Simulation summary

hafnium oxide HfO2, Hf knock-on, baddeleyite-type P2_1/c (a < b < c, β = 99°), 7-fold coordinated by O, 192 atoms, T = 0 K, PKA direction [-1 0.71 -0.52], 22° from the direction toward a bonded neighbour, passing 0.8 Å from the O atom 4.9 Å ahead, one run at E_PKA = 32.6 eV | RPBE on r²SCAN geometries (remark: not checked against measurements) | trajectory maximum of E_pot − E_pot(perfect crystal): 23.31 eV